CaY4Se7 (Cm) by mBEEF → hole conductivity effective mass (directional harmonic mean) 0.590 mₑ
MgGa2Se3Te (P1) by rMS-RPBEl → formation energy from the elements -0.68 eV per atom
Hf6Sc2In (Immm) by r2SCAN → density of states N(E) averaged over approximately E$_F$ ± 0.4 eV 1.071 states/eV per atom, largest normal-mode wavenumber at the simulation cell's Brillouin-zone center 209.3 cm-1, energy of mixing ΔE$_{mix}$ (reference states: Sc$_8$In and Hf$_8$In, both in space group I4/mmm) 29.96 meV per atom
ordered Cd$_{0.2}$Hg$_{0.8}$Se$_{0.4}$Te$_{0.6}$ (R3m, No. 160) by MACE-MPA-0 (machine-learned potential) → Hill-averaged shear modulus G$_H$ 13.48 GPa, E$_{Hill}$ 36.06 GPa, elastic constant C$_{11}$ 60.57 GPa, elastic constant C$_{12}$ 28.51 GPa, elastic constant C$_{13}$ 22.96 GPa, elastic constant C$_{33}$ 63.35 GPa
cubic barium dichloride by PBEsol → largest normal-mode wavenumber at the simulation cell's Brillouin-zone center 190.2 cm-1
CuAu$_2$PS$_4$ (I$\bar{4}$, No. 82) by SCAN+rVV10 → hole conductivity effective mass (directional harmonic mean) 0.688 mₑ
YScS2 (P4/mmm) by r2SCAN → aggregate compressional wave velocity V$_P$ 6.369 km s⁻¹, isotropic aggregate V$_S$ 3.512 km s⁻¹, θ$_D$ from the mean sound velocity 432.2 K
AlB$_2$N$_3$ (Cm, No. 8), -2% [100] uniaxial strain by r2SCAN+rVV10 (remark: without LO-TO splitting) → highest phonon wavenumber at q = 0 (without LO–TO splitting) 1322 cm-1
Ga$_2$Y$_3$ScN$_6$ (P3m1, No. 156), with the lattice vectors of ScIn$_3$Ga$_2$N$_6$ by DD-RSH-CAM → computed bandgap energy 2.92 eV
ZnAu$_2$Ti (I4/mmm, No. 139), with the lattice vectors of TiPd$_2$Zn by r2SCAN-L → density of states N(E) averaged over approximately E$_F$ ± 0.2 eV 0.681 states/eV per atom, ⟨v$_F$⟩ 3.378 10⁵ m/s
Cu$_4$ZrMg$_2$Ge (P4/mmm, No. 123) by r2SCAN → formation energy from the elements -0.03 eV per atom
Mn2PtGe (P4/mmm) by HSE06 → formation energy from the elements -0.44 eV per atom